Calculated properties

When the reaction HfCl4 → HfCl4* (between the inhibitors) at a full inhibitor layer of (dimethylamino)trimethylsilane (bound by SiMe3(NMe2) → SiC5H14N* + ½ H2; 2.2 per nm²) on clean (10-10) facet of Ru (surface cell area 0.92 nm², p = 10 Pa) is calculated with transition-state theory on optB88-vdW//r²SCAN+rVV10 (remark: not checked against measurements; from a constrained structure, not a true saddle; its electronic state is in doubt; r2SCAN+rVV10's magnetism here may be an artefact; the top may be a constrained point on the way into the layer; with estimated vibrations), the log10(net TOF / s⁻¹) at 150 °C, without competing reactions is 3.9, the log10(net TOF / s⁻¹) at 250 °C, without competing reactions is 3.3 and the log10(net TOF / s⁻¹) at 350 °C, without competing reactions is 2.7.